First-principles data

half-Heusler TaFeSb (space group F-43m), -1% biaxial strain in the (001) plane by GGA-PBEsol (remark: doubtful) → electron effective mass 0.32 m_e
Ga3Al3As5Sb (space group Cm, monoclinic) by GGA-PBE → electron effective mass 0.05 m_e